Computed values

r2SCAN+rVV10 predicts that V2Mn3O10 (space group C2/m, monoclinic) has a net magnetic moment of 0.00 μB/atom. r2SCAN+rVV10 predicts that IrNd6Te5 (space group C2/m, monoclinic) (remark: 4f moments left out; the magnetic order is undecided) has a net magnetic moment of 0.08 μB/atom. r2SCAN+rVV10 predicts that wurtzite InP (space group P63mc) has a net magnetic moment of 0.00 μB/atom. r²SCAN gives Ga6Cd5O14 (space group Cmc21, orthorhombic) a net magnetic moment of 0.00 μB/atom.